Computed values

We ran DFT (r2SCAN) on AgMnIn4S8 (R3m) (remark: may be too low, without LO-TO splitting) and found that its highest phonon frequency is 357 cm-1.